DFT results

According to r²SCAN+rVV10, the band of the bend of OH bonded to Mo and Si (one mode per cell) at the reacting site after the step O-MoOCl3* + H → O-MoOCl2* + HCl (earlier: MoOCl4 binds at O-H and loses Cl as HCl) on α-cristobalite SiO2(101) with 4.9 single silanols per nm² (1.6 nm² cell) (remark: not checked against measurements; the product may have lower forms) has an infrared intensity per cell for polarization perpendicular to the surface of 100 km/mol.